Simulation summary

2H-AlN, Cr_Al center, charge +2, spin 1/2, about Cs symmetry, nucleus: Al with 4 N at 1.87 to 1.98 Å, 3.12 Å from the atom with the most spin by DD-PBE0 on HSE06 geometries → ²⁷Al quadrupolar coupling constant 9.34 MHz, spin-up minus spin-down electron count in the atom's Voronoi cell 0.001 electrons
alpha-Al2O3 in R-3c, rhombohedral, (Cl_O + Ge_Al) complex, charge +1, spin 1/2, about C1 symmetry, nucleus: Al with 5 O at 1.77 to 2.02 Å and 1 Cl at 2.12 Å, 4.07 Å from the atom with the most spin by r2SCAN on HSE06 geometries (remark: this charge is never the stable one) → ²⁷Al quadrupolar coupling constant -5.20 MHz, spin-up minus spin-down electron count in the atom's Voronoi cell 0.004 electrons
monoclinic Ga2O3, (Al_Ga + Li_Ga) complex, charge +1, spin 3/2, on the Ga site with 4 O at a mean 1.84 Å and the Ga site with 6 O at a mean 2.00 Å, about C1 symmetry, nucleus: Al with 6 O at 1.87 to 2.02 Å, part of the defect, 1.94 Å from the atom with the most spin by r2SCAN on HSE06 geometries (remark: the ground state is unsure; the sign means little, as η is near 1) → ²⁷Al quadrupolar coupling constant 3.01 MHz
cubic In2O3, (Al_In + Mo_In) complex, charge +2, spin 1/2, on the In site with 6 O at a mean 2.18 Å and the In site with 6 O at a mean 2.19 Å, about C1 symmetry, nucleus: Al with 5 O at 1.83 to 1.97 Å, part of the defect, 3.53 Å from the atom with the most spin by DD-PBE0 on HSE06 geometries → ²⁷Al quadrupolar coupling constant 5.88 MHz, spin-up minus spin-down electron count in the atom's Voronoi cell 0.001 electrons